Q: What does r2SCAN give for vacancy-mediated migration of zinc in orthorhombic TiSi2 [Cmcm, orthorhombic] (substituting for Si, with an Si vacancy partner, cell setting a < c < b) (remark: not checked against measurements)?
A: The binding energy of the solute–vacancy pair (positive values mean binding) is -0.15 eV.

Q: What does optB86b-vdW on r2SCAN geometries give for vacancy-mediated migration of potassium in cubic Ni3Si [Pm-3m, cubic] (occupying the Ni lattice site, associated with a missing Ni atom) (remark: not checked against measurements; the host rearranges differently round the pair and the lone vacancy; in the lowest pair an atom of Si has filled the Ni vacancy and left its own site empty)?
A: The binding energy of the solute–vacancy pair (positive values mean binding) is 1.64 eV.

Task: estimate the PBEsol on r2SCAN geometries result for Rh migration by the vacancy mechanism in TiB2 [P6/mmm] (on Ti's site, paired with a vacancy of Ti) (remark: not checked against measurements; may not be converged with the cell's size).
Answer: binding energy of the solute–vacancy pair (positive values mean binding) 0.67 eV

Q: What does r2SCAN give for vacancy-mediated migration of bismuth in trigonal Ta2C [P-3m1, trigonal] (occupying the Ta lattice site, associated with a missing Ta atom) (remark: not checked against measurements)?
A: The binding energy of the solute–vacancy pair (positive values mean binding) is 2.88 eV.